[one-shot HSE06 on r2SCAN+rVV10 orbitals and geometries] polar o-phase (Pca21) ZrO2 (010) film with 5 layers of metal ions and vacuum on both sides, bare slab, polar direction along c (remark: not checked against measurements): bulk energy of the parent phase with respect to monoclinic P21/c bulk = 62.4 meV per cation
[r2SCAN on r2SCAN+rVV10 geometries] polar o-phase (Pca21) Hf0.5Zr0.5O2 (001) film with 6 layers of metal ions and vacuum on both sides, alternating hafnium and zirconium planes, polar c axis, 3 H2O taken up for every 26 Å² of each face, faces designated by the polarization as cut (remark: not checked against measurements): bulk energy of the parent phase with respect to monoclinic P21/c bulk = 55.3 meV per cation
[r2SCAN+rVV10] 5-cation-layer unsupported (011) slab of polar Pmn2_1 HfO2, indexed on a 3.4 × 5.1 × 3.8 Å cell, with 1 × (OH⁻ added on the positive face and H⁺ added on the negative face) per 43 Å² cell, faces named by its polarization as cut (remark: not checked against measurements): bulk energy of the parent phase with respect to monoclinic P21/c bulk = 109.9 meV per cation